Calculated properties

BaAuZn2Ga (Imm2) by r2SCAN => colour parameter L* 84, CIELAB a* 3, b* value 2, chroma in the CIE L*a*b* colour space 4
rhombohedral intermetallic Zr₆RhIn (R3̄, rhombohedral) by r2SCAN => E_f -0.30 eV atom⁻¹
C13H8N4S4 (C2/c) by r²SCAN+rVV10 => electron mass 9° off the [101̄] direction 1.4 mₑ, electron mass 6° off the [101] direction 3.4 mₑ, b-axis electron effective mass 4.6 mₑ
triclinic C₁₃H₂₀N₂O (prilocaine) (P1̄, triclinic) by r²SCAN+rVV10 => 2p-projected electron count per C site in the occupied bands 2.9, barycentre of the filled part of the C 2p band referenced to the valence band edge E_v -5.09 eV, 1s-projected electron count per H site in the occupied bands 0.7, barycentre of the filled part of the H 1s band referenced to the valence band edge E_v -5.66 eV, 2p-projected electron count per O site in the occupied bands 4.7, barycentre of the filled part of the O 2p band referenced to the valence band edge E_v -3.40 eV